DFT results

According to DFT-r2SCAN, monoclinic Ga4Pt2Ba3 (C2/m) has a Vzz(Pt) of -17.8 ×10²¹ V/m² and an asymmetry parameter η of the Pt EFG tensor of 0.65.
According to DFT-r2SCAN, hexagonal AuSc6Sb2 (P-62m) has an absolute value of eQV_zz/h at the antimony nucleus of 7.50 MHz and a highest pure quadrupole resonance frequency of antimony of 2.25 MHz.
According to DFT-r2SCAN, tetragonal GaAuLa6 (I4/mmm) has a Vzz(Au) of -6.09 ×10²¹ V/m², an asymmetry parameter η of the Au EFG tensor of 0.00, an absolute value of eQV_zz/h at the gold nucleus of 80.6 MHz and a highest pure quadrupole resonance frequency of gold of 40.3 MHz.
According to DFT-r2SCAN, orthorhombic Zn2PtMgBa (Imm2) has a Vzz(Pt) of -17.6 ×10²¹ V/m² and an asymmetry parameter η of the Pt EFG tensor of 0.66.
According to r2SCAN with HSE06 band edges, Tm on Pr's site in PrBO3 (Pnma) (in the growth that favours it most) has an energy of formation for net charge +1 with the electron chemical potential at the VBM of -0.13 eV and an energy of formation for net charge 0 with the electron chemical potential at the VBM of 0.70 eV.
At the r2SCAN+rVV10 level, monoclinic HgAgCaBr5 (C2/c) shows a Vzz(Hg) of -30.4 ×10²¹ V/m², an asymmetry parameter η of the Hg EFG tensor of 0.31, an absolute value of eQV_zz/h at the mercury nucleus of 284 MHz and a highest pure quadrupole resonance frequency of mercury of 144 MHz.
According to DFT-r2SCAN, Rh2Pd2Pt3 (C2/m) has a Vzz(Pd) of 0.55 ×10²¹ V/m².
According to DFT-r2SCAN, orthorhombic InAuGeSe3 (Cmcm) has a Vzz(Au) of -37.0 ×10²¹ V/m², an asymmetry parameter η of the Au EFG tensor of 0.14, an absolute value of eQV_zz/h at the gold nucleus of 490 MHz and a highest pure quadrupole resonance frequency of gold of 246 MHz.
According to DFT-r2SCAN, tetragonal La3Ge2 (P4/mbm) has a La 5d PDOS at EF (states/eV/La atom) of 0.68.
At the r2SCAN+SOC level, ZrFe4Si2 (Pnnm) shows a MAE density of 0.52 MJ/m³, a magnetic anisotropy energy (MAE) of 0.077 meV per magnetic atom, a μ₀H_a of 1.1 T, a κ (magnetic hardness) of 0.70 and a theoretical (BH)_max of 263 kJ/m³.
According to r2SCAN+SOC, monoclinic Cu2Pt5Ni2 (C2/m) has a MAE density of 0.15 MJ/m³ and a magnetic anisotropy energy (MAE) of 0.058 meV per magnetic atom.
At the DFT-r2SCAN level, orthorhombic Rh5CoCr6 (Immm) shows a convex hull distance ΔE_hull of 55 meV per atom.